DFT results

In8Se5S3 [Cm, #8] | PBE+D3(BJ) | formation energy: -0.5 eV/atom
BiSbTe3, freestanding sheet | BLYP (remark: doubtful: it includes the strain energy of another functional's geometry) | formation energy: -0.1 eV/atom